Simulation summary

Ru(0001) slab with an ordered (2×2) overlayer of O adatoms in threefold hcp positions (¼ monolayer), surface Ru atom (bonded to 9 Ru, and to N of the adsorbate; 1.1 Å below the adsorbate-free surface's top heavy atom; one of 2 alike) beside reacted Sn(NMe2)4 (split into C6H18N3Sn (on Ru) and C2H6N (on Ru)), adsorbed at an areal density of 0.99/nm² by RPBE ΔSCF on r2SCAN+rVV10 geometries (remark: its lab check passed, but had no case like this; other products may be lower) => binding energy of the Ru 3d5/2 photoemission line (zero at the Fermi level, calibrated using one measured line) 279.72 eV, Ru 3d5/2 core-level shift with respect to the substrate line -0.27 eV
clean (110) surface of RuAl, surface Ru atom (bonded to 6 Al and 4 Ru, and to O of the adsorbate; level with the adsorbate-free surface's top heavy atom) beside intact adsorbed Si(OEt)4, adsorbed at an areal density of 1.00/nm² by PBEsol ΔSCF on r2SCAN+rVV10 geometries (remark: its lab check passed, but had no case like this; its calibration, in a metal, may not carry over; at best metastable, as a reacted form is lower) => binding energy of the Ru 3d5/2 photoemission line (zero at the Fermi level, calibrated using one measured line) 278.74 eV